Within r²SCAN, an added sulfur atom in amorphous Ti37Al27C36 (in one cell, at the most stable site, with nearby atoms Al 2.29, Ti 2.32, Ti 2.42, Ti 2.48, Ti 2.52, Ti 2.84 Å away, without zero-point energy) (remark: not checked against measurements; the glass itself settled at a site, which makes this unsure; a most stable site has a host atom moved to another place, and a lower one may have been missed; a learned potential made the glass) is found to have an absorption energy per atom at the most stable site relative to triplet-state S2 gas of -2.18 eV.

an added nitrogen atom in amorphous TaC (in one cell, at the most stable site, with nearby atoms Ta 2.08, Ta 2.15, Ta 2.16, Ta 2.26, Ta 2.39 Å away, without zero-point energy) was studied in r²SCAN (remark: not checked against measurements; a cell of the glass isn't fully settled; a learned potential made the glass), where its ΔE_sol per atom from N2(g) at the lowest-energy site equals -1.49 eV.

Within RPBE on rescaled r2SCAN geometries, an added argon atom in amorphous Ti35Al15N50 (in one cell, at the most stable site, with nearby atoms Ti 2.57, Ti 2.58, Ti 2.58, N 2.69, Al 2.71, N 2.72, N 2.83, N 2.83, N 2.85, Ti 3.01, Ti 3.06, Ti 3.16 Å away, without zero-point energy) (remark: not checked against measurements; a most stable site has a host atom moved to another place, and a lower one may have been missed; a learned potential made the glass) is found to have a solution energy at the most stable site per atom, from Ar gas of 3.84 eV.

Within PBEsol on rescaled r2SCAN geometries, an added carbon atom in amorphous MoN (mean over cells, without zero-point energy) (remark: not checked against measurements; a most stable site has a host atom moved to another place, and a lower one may have been missed; a learned potential made the glass) is found to have a per-atom solution energy at the ground-state site, relative to diamond of 0.11 eV.